DFT results

TaBSe in R-3m | optB86b-vdW | magnetic moment 0.00 μB per atom